Simulation summary

V3Mo4 (I4/mmm) by LAK -> density of states within about 0.2 eV of the Fermi level 0.606 states/eV per atom
monoclinic Cu$_3$Bi$_3$Te$_5$Se (Cm) by r2SCAN -> formation energy -0.10 eV/atom